Within HSE06@PBE, β-tin(IV) nitride is found to have a computed energy band gap of 1.46 eV. In the lab, Sn3N4 (γ, spinel, Fd-3m) shows a band gap of 1.55 eV. Within DFT (LDA), Cd$_4$Pb$_2$SeS$_5$ in P3m1 (in the Cd$_4$Hg$_2$SeS$_5$ lattice) is found to have a computed energy band gap of 0.87 eV.